First-principles data

HSE06 run on RbNaSeO3 (P-3m1) finished: calculated minimum vertical gap between the valence and conduction bands = 5.83 eV, calculated Eg (with SOC) = 5.58 eV
HSE06 run on Ba2HOAt (C2/m) finished: calculated minimum vertical gap between the valence and conduction bands = 4.23 eV, calculated Eg (with SOC) = 3.65 eV, calculated direct gap Eg,dir with spin-orbit coupling included = 3.68 eV
HSE06 run on RbC2O2 (C2/m) finished: calculated minimum vertical gap between the valence and conduction bands = 4.32 eV, calculated Eg (with SOC) = 4.20 eV
HSE06 run on K2Zn6O7 (P4_2/mnm) finished: calculated minimum vertical gap between the valence and conduction bands = 2.56 eV, calculated Eg (with SOC) = 2.56 eV
r2SCAN+rVV10 run on InSe (Pnnm) finished: calculated minimum vertical gap between the valence and conduction bands = 1.55 eV [experiment: InSe (rhombohedral, R3m): smallest direct gap = 1.35 eV]
HSE06 run on BaRuF6 (P-1) finished: calculated minimum vertical gap between the valence and conduction bands = 2.48 eV
HSE06 run on KHgBe2F8 (C2/m) finished: calculated minimum vertical gap between the valence and conduction bands = 1.16 eV, calculated Eg (with SOC) = 1.14 eV
HSE06 run on C6H2O2N2Cl2 (P-1) finished: calculated minimum vertical gap between the valence and conduction bands = 2.55 eV, calculated Eg (with SOC) = 2.49 eV
HSE06 run on KBeCmF6 (P2_1/m) finished: calculated minimum vertical gap between the valence and conduction bands = 7.52 eV, calculated Eg (with SOC) = 6.54 eV
r2SCAN run on InNb(PO4)2 (C2/m) finished: calculated minimum vertical gap between the valence and conduction bands = 2.12 eV
HSE06 run on Lu2Te5O13 (P-1) finished: calculated minimum vertical gap between the valence and conduction bands = 4.31 eV, calculated Eg (with SOC) = 4.12 eV, calculated direct gap Eg,dir with spin-orbit coupling included = 4.25 eV
r2SCAN+rVV10 run on NpSe2BrCl (P-1) finished: calculated minimum vertical gap between the valence and conduction bands = 0.87 eV, calculated Eg (with SOC) = 0.86 eV